Computed values

formula & system & method & remark & result \\
\hline
breakdown of (CH3)2NNH2 already adsorbed on N/Ti-terminated TiN(100) into N(CH3)2* and NH2* & - & harmonic transition-state theory on optB88-vdW//rev-vdW-DF2 & the same calculation in rev-vdW-DF2 missed its lab check on barriers & log10(kf/s⁻¹) at 200 °C 10.2; log10(kf/s⁻¹) at 300 °C 10.7; log10(kf/s⁻¹) at 400 °C 11.1; common logarithm of the rate constant of the back reaction in s⁻¹ per site, at 300 °C and unit coverages -5.2; common logarithm of the reaction probability per molecule striking the surface from the gas at 300 °C 0.0 \\
reaction HCl* → Cl* + H* on Ni/Si-terminated NiSi(111) precovered with 2.6 Si per nm² & 1.16 nm² cell & rev-vdW-DF2 & - & TS Cl···H distance (bond cleavage) 1.50 Å; magnitude of the TS imaginary frequency with the slab atoms held fixed 309 cm^-1; net Bader charge of the adsorbate at the transition state -0.27 e; ZPE difference between transition state and initial state -0.07 eV \\